Computed values

[r²SCAN] Cu₄Si (space group No. 74): CIE 1976 lightness = 81, CIE 1976 a* coordinate = 1, CIELAB b* = 10, C* value in CIELAB color space = 10
[r²SCAN] Ru₅Hf₂SiB₂ (space group No. 127): CIE 1976 lightness = 73, CIE 1976 a* coordinate = 2, CIELAB b* = -2, C* value in CIELAB color space = 3
[r²SCAN] Zr2Zn (space group Cmcm): CIE 1976 lightness = 79, CIE 1976 a* coordinate = 3, CIELAB b* = 0.00, C* value in CIELAB color space = 3
[r²SCAN] Co4RhIr (space group Immm): CIE 1976 lightness = 85, CIE 1976 a* coordinate = -1, CIELAB b* = 1, C* value in CIELAB color space = 1
[r2SCAN+rVV10] Cs2Zn3GeAs4 (space group C222): CIE 1976 lightness = 64, CIE 1976 a* coordinate = -1, CIELAB b* = -4, C* value in CIELAB color space = 4
[r²SCAN] L12 Pt3Zn (space group Pm-3m): CIE 1976 lightness = 86, CIE 1976 a* coordinate = -6, CIELAB b* = 4, C* value in CIELAB color space = 7
[r²SCAN] InAg₂Mg₇ (space group No. 156): CIE 1976 lightness = 89, CIE 1976 a* coordinate = -2, CIELAB b* = -3, C* value in CIELAB color space = 4
[r2SCAN+U] W₄SrO₁₂ (space group No. 229): CIE 1976 lightness = 29, CIE 1976 a* coordinate = 59, CIELAB b* = -9, C* value in CIELAB color space = 59
[r²SCAN] GaCaAs (space group No. 63): CIE 1976 lightness = 69, CIE 1976 a* coordinate = 0.00, CIELAB b* = -6, C* value in CIELAB color space = 6
[r²SCAN] RuLaP₂ (space group No. 11): CIE 1976 lightness = 73, CIE 1976 a* coordinate = 0.00, CIELAB b* = 6, C* value in CIELAB color space = 6
[r²SCAN] Ta5Nb (space group Cmmm): CIE 1976 lightness = 69, CIE 1976 a* coordinate = 10, CIELAB b* = -4, C* value in CIELAB color space = 10
[r²SCAN] NdNiAl (space group P-62m): CIE 1976 lightness = 80, CIE 1976 a* coordinate = -2, CIELAB b* = 2, C* value in CIELAB color space = 3